crystal; system; theory; remark; result
reaction Ru(chd)(CO)3* → Ru(chd)(CO)2* + CO* on Ru(0001) precovered with 7.5 O per nm²; 1.59 nm² cell, chd: 1,3-cyclohexadiene; RPBE//rev-vdW-DF2; -; "activation energy (Ea) relative to the adsorbed reactant state 0.49 eV; ETS − E(gas-phase reactant) 0.44 eV; ΔΔE_TS (covered − clean, each vs. gas phase) 1.49 eV"
reaction W(Cp)* → W(cyclo[CCHCHCHCH])* + H* on W(110); -; r²SCAN+rVV10//rev-vdW-DF2; the same calculation in rev-vdW-DF2 missed its lab check; activation energy (Ea) relative to the adsorbed reactant state 0.68 eV
decomposition of adsorbed Al(acac) to adsorbed Al and adsorbed acac on the (111) surface of molybdenum; acac: acetylacetonate; r²SCAN+rVV10//rev-vdW-DF2; "the same calculation in rev-vdW-DF2 missed its lab check; DFT didn't follow the whole path"; activation energy (Ea) relative to the adsorbed reactant state 0.95 eV
the reaction SiIN(CH3)2* → N(CH3)2* + SiI* on Si-terminated C49-TiSi2(021) (axes a < c < b); -; rev-vdW-DF2; this method missed its lab check; activation energy (Ea) relative to the adsorbed reactant state 0.27 eV
the reaction OBO* → BO* + O* on Rh(111); -; RPBE//rev-vdW-DF2; -; activation energy (Ea) relative to the adsorbed reactant state 1.49 eV
ALD surface step Al(CH₃CH(CH₂)CH₃)Cl₂* → AlCl₂* + CH₃CH(CH₂)CH₃* on the Al/Sc-terminated Al₃Sc(111) slab; -; r²SCAN+rVV10//rev-vdW-DF2; the same calculation in rev-vdW-DF2 missed its lab check; "activation energy (Ea) relative to the adsorbed reactant state 0.92 eV; ETS − E(gas-phase reactant) -1.05 eV"
reaction AlBrCl₂(a) → AlCl₂(a) + Br(a) on Al-terminated γ-TiAl(110); -; optB88-vdW//rev-vdW-DF2; the same calculation in rev-vdW-DF2 missed its lab check; "activation energy (Ea) relative to the adsorbed reactant state 0.15 eV; ETS − E(gas-phase reactant) -1.89 eV"
CH₃C(CH)NCHCHNC(CH)CH₃(a) → CH₃C(CH)NCHCHN(a) + CH₃CCH(a), NiAl(110), Al/Ni termination; -; r²SCAN+rVV10//rev-vdW-DF2; the same calculation in rev-vdW-DF2 missed its lab check; activation energy (Ea) relative to the adsorbed reactant state 1.22 eV
NH* dissociation to H* and N* on the Si-terminated NbSi₂(101̄2) surface; -; RPBE//rev-vdW-DF2; the surface itself rearranges; activation energy (Ea) relative to the adsorbed reactant state 1.42 eV
loss of one O atom from adsorbed CH₃C(O)CHC(O)CH₂O to the Cu(111) surface, leaving CH₃C(O)CHC(CH₂)O* and O*; -; rev-vdW-DF2; this method missed its lab check; activation energy (Ea) relative to the adsorbed reactant state 0.96 eV
SiClF* → SiCl* + F* on the Si-terminated tetragonal WSi₂(112) surface; -; RPBE//rev-vdW-DF2; -; activation energy (Ea) relative to the adsorbed reactant state 0.77 eV
reaction Ta(CH3)* → Ta* + CH3* on N-terminated ε-TaN(10-11); -; optB88-vdW//rev-vdW-DF2; the same calculation in rev-vdW-DF2 missed its lab check; activation energy (Ea) relative to the adsorbed reactant state 0.99 eV
surface decomposition of Ir(CH₂CHCHCH₂)* to Ir* + CH₂CHCHCH₂* over Ir(111); -; rev-vdW-DF2; this method missed its lab check; activation energy (Ea) relative to the adsorbed reactant state 1.05 eV
surface dissociation step AlH₂F* + * → AlHF* + H* on Al/Co-terminated CoAl(110); -; rev-vdW-DF2; this method missed its lab check; "activation energy (Ea) relative to the adsorbed reactant state 0.01 eV; ETS − E(gas-phase reactant) -3.44 eV"
Al(C₂H₅)₂Cl(a) → Al(C₂H₅)Cl(a) + C₂H₅(a), RhAl(110), Al/Rh termination; -; rev-vdW-DF2; this method missed its lab check; "activation energy (Ea) relative to the adsorbed reactant state 0.35 eV; ETS − E(gas-phase reactant) -1.46 eV"
decomposition of adsorbed SiH₃OCH(CH₂N(CH₃)₂)(CH₃) to adsorbed 1-dimethylamino-2-propoxide and adsorbed SiH₃ on Ni(111); dmap: 1-dimethylamino-2-propoxide; rev-vdW-DF2; "this method missed its lab check; the path may rise further; it probably has a faster way to split; only an estimate, as no saddle converged; further bonds break past the saddle"; "activation energy (Ea) relative to the adsorbed reactant state 0.19 eV; ETS − E(gas-phase reactant) -0.60 eV"
CH₂NCH₂* → CH₂NCH* + H* on the Mo/Si-terminated (110) surface of tetragonal MoSi₂; -; RPBE//rev-vdW-DF2; -; activation energy (Ea) relative to the adsorbed reactant state 0.59 eV
reaction Al(hfac)Cl* → AlCl* + hfac* on Al-terminated θ-CuAl2(001); hfac: hexafluoroacetylacetonate; r²SCAN+rVV10//rev-vdW-DF2; "the same calculation in rev-vdW-DF2 missed its lab check; DFT didn't follow the whole path"; activation energy (Ea) relative to the adsorbed reactant state 0.89 eV
elementary step SiHF₃* + * → SiHF₂* + F* on CoSi₂(111) with Si termination; -; rev-vdW-DF2; this method missed its lab check; "activation energy (Ea) relative to the adsorbed reactant state 0.94 eV; ETS − E(gas-phase reactant) 0.74 eV"
surface dissociation step CH₂NH₂* + * → CHNH₂* + H* on N/Ti-terminated TiN(100); -; RPBE//rev-vdW-DF2; -; activation energy (Ea) relative to the adsorbed reactant state 1.60 eV
reaction cyclo[CH(SiCl2)CHCHCHCH]* → (Cp)* + SiCl2* on Ni/Si-terminated NiSi(010) (axes b < a < c); -; rev-vdW-DF2; this method missed its lab check; activation energy (Ea) relative to the adsorbed reactant state 0.94 eV